Simulation summary

Task: estimate the transition-state theory on r2SCAN+rVV10 result for trichloro(cyclopentadienyl)hafnium adsorbed on a full inhibitor layer of aniline (bound by aniline → C6H6N* + ½ H2; 2.0 per nm²), less one molecule per cell, on clean (110) surface of tungsten (surface cell area 1.48 nm²) (remark: not checked against measurements; with estimated vibrations).
Answer: Arrhenius activation energy of molecular desorption (250 °C) 2.59 eV, log10 of the prefactor of molecular desorption in s⁻¹ (250 °C) 18.7, log10 of the rate constant of molecular desorption in s⁻¹ (150 °C) -12.2, log10 of the rate constant of molecular desorption in s⁻¹ (250 °C) -6.3 and log10 of the rate constant of molecular desorption in s⁻¹ (350 °C) -2.3